Q: What does DFT (PBE) give for the ordered Ga0.6Al0.4Sb (100) surface (#119) (thickness t = 4.4 Å)?
A: The conduction band minimum below the vacuum level is 3.95 eV.

Task: estimate the r²SCAN+rVV10 result for an isolated sheet of MoSSe (#164) (1-layer) (remark: doubtful).
Answer: conduction band minimum below the vacuum level 3.70 eV

Q: What does HSE06@PBE give for the (010) surface of HfSiO4 (Cmmm) (16.3 Å film)?
A: The conduction band minimum below the vacuum level is 5.01 eV.

Q: What does DFT (PBEsol) give for the SnSi2N4 (010) surface (#11) (thickness t = 4.6 Å)?
A: The conduction band minimum below the vacuum level is 5.68 eV.

Task: estimate the PBE+D3 result for the (11-20) surface of Cs3HBr2 (P-6m2) (7.3 Å film).
Answer: conduction band minimum below the vacuum level 0.37 eV

Q: What does HSE06 hybrid DFT give for an isolated sheet of Ge4H (Br-terminated in place of the outermost H)?
A: The conduction band minimum below the vacuum level is 5.21 eV.

Task: estimate the DFT (PBEsol) result for a sheet of Mg2Zn2Br7Cl.
Answer: conduction band minimum below the vacuum level 3.51 eV

Q: What does DFT-LDA give for the AlSc5N6 (100) surface (#12) (thickness t = 6.7 Å)?
A: The conduction band minimum below the vacuum level is 3.34 eV.

Task: estimate the r2SCAN meta-GGA result for the α-aluminum(III) oxide (0001) surface (#167) (thickness t = 6.6 Å).
Answer: conduction band minimum below the vacuum level 1.53 eV
When Al2O3 (amorphous) is measured, the electron affinity is 3 eV.

Q: What does DFT (PBE) give for the In2SbBi (11-20) surface (#160) (thickness t = 7.2 Å)?
A: The conduction band minimum below the vacuum level is 4.14 eV.

Task: estimate the LDA+U result for an isolated sheet of iron(III) oxychloride (FeOCl) (#59) (3-layer) (remark: not the ground state).
Answer: conduction band minimum below the vacuum level 6.36 eV

Q: What does PBE0@PBE give for I incorporated on the Se sublattice (site 3 of 3) in a sheet of MoW2S3Se3 (11.1% I doping) (remark: doubtful)?
A: The conduction band minimum below the vacuum level is 3.05 eV.